r2SCAN gives a (112)-oriented surface of BaLa2Ni6B6C3 [I4/mmm, #139] (no spin) a surface energy σ of 1.15 J/m^2.
r²SCAN+rVV10 predicts that the (11-20) surface of CaTe [P63/mmc] has a surface energy σ of 0.41 J/m^2.
r2SCAN predicts that the (211) surface of Sc2CuAu [Fm-3m] has a surface energy σ of 1.45 J/m^2.
r²SCAN+rVV10 gives a (103)-oriented surface of RbAg2NbS4 [I222, #23] a surface energy σ of 0.32 J/m^2.
r2SCAN gives a (100)-oriented surface of orthorhombic ZnTa2O6 a surface energy σ of 1.03 J/m^2.
r2SCAN gives the (10-2) surface of Ni5Pt3 [P2/m] a surface energy σ of 2.08 J/m^2.
r2SCAN gives a (110)-oriented surface of Hf2Ni2InSb [I-42d, #122] (no spin) a surface energy σ of 2.00 J/m^2.
r2SCAN gives a (112)-oriented surface of BiHf4Zr3O16 [P1, #1] a surface energy σ of 1.10 J/m^2.
r2SCAN gives a (10-11)-oriented surface of Nb9B2N8 [P-6m2, #187] a surface energy σ of 2.67 J/m^2.
r2SCAN gives a (111)-oriented surface of Ba12H5F19 [P-42m, #111] a surface energy σ of 0.43 J/m^2.
r2SCAN gives a (102)-oriented surface of PrCuS2 [P21/c, #14] a surface energy σ of 0.51 J/m^2.
r2SCAN gives a (0001)-oriented surface of Zr3C2As2 [P-3m1, #164] a surface energy σ of 0.23 J/m^2.
r2SCAN predicts that a (20-21)-oriented surface of HoCuIn [P-62m, #189] has a surface energy σ of 1.31 J/m^2.
r2SCAN predicts that a (001)-oriented surface of CaTi8O6 [P2/m, #10] has a surface energy σ of 1.02 J/m^2.
r2SCAN predicts that a (001)-oriented surface of NiCu2AgAuAl2 [P4/nmm, #129] (no spin) has a surface energy σ of 1.02 J/m^2.
r2SCAN predicts that a (001)-oriented surface of BaBeSiO2F4 [P21, #4] has a surface energy σ of 0.04 J/m^2.